We ran HSE06 on the (001) face of yttrium tantalum carbide (Y<sub>2</sub>Ta<sub>2</sub>C<sub>3</sub>) [C2/m] (thickness t = 5.4 Å) and found that its vacuum work function is 3.90 eV.

When the (10-11) face of titanium indium nitride (Ti<sub>2</sub>In<sub>2</sub>N) [R-3m] (thickness t = 5.4 Å) is calculated with PBEsol, the vacuum work function is 3.54 eV.